First-principles data

We ran r2SCAN molecular dynamics on one impact of a neutral 25 eV Ne atom on Si(100)-(2×1), with one Br on each dimer atom (incident along the normal, aimed at a point 0.1 Å from the highest Si atom, on a line that passes 0.77 Å from Br 2.1 Å above the top and 0.10 Å from Si at the top, slab at 0 K, depths below the host's highest atom, negative above it) (remark: one trajectory, not a mean) and found that its kinetic energy of the projectile (at 27.1 fs) is 13.94 eV, its kinetic energy of the projectile (at 33.1 fs) is 7.99 eV, its kinetic energy of the projectile (at 42.5 fs) is 7.04 eV, its kinetic energy of the projectile (at 49.8 fs) is 9.10 eV, its kinetic energy of the projectile (at 63.7 fs) is 9.25 eV and its kinetic energy of the projectile (at 70.6 fs) is 9.25 eV.
We ran r2SCAN molecular dynamics on one impact of a neutral 50 eV Ar atom on fluorinated m-HfO₂(1̄11) slab with F coverage of 18.3 nm⁻² (incident along the normal, aimed at a point 0.1 Å from the highest Hf atom, on a line that passes 0.54 Å from F 1.8 Å above the top and 0.10 Å from Hf at the top, slab at 0 K, at the moment of the greatest force on the projectile) (remark: the total energy wasn't well conserved; one trajectory, not a mean) and found that its kinetic energy of the projectile is 23.25 eV.
We ran r2SCAN molecular dynamics on one impact of a neutral 25 eV Ar atom on α-cristobalite SiO2(101) with 2.4 OSiMe3 and 2.4 OH per nm² (incident along the normal, on a line that passes 1.79 Å from H 0.4 Å above the top and 1.19 Å from H 0.1 Å below the top, slab at 0 K, depths below the host's highest atom, negative above it) (remark: the total energy wasn't well conserved; one trajectory, not a mean) and found that its kinetic energy of the projectile (at 1.2 fs) is 25.02 eV, its kinetic energy of the projectile (at 7.1 fs) is 24.91 eV, its kinetic energy of the projectile (at 13 fs) is 24.37 eV, its kinetic energy of the projectile (at 19 fs) is 22.88 eV, its kinetic energy of the projectile (at 25.1 fs) is 21.05 eV and its kinetic energy of the projectile (at 31.5 fs) is 20.24 eV.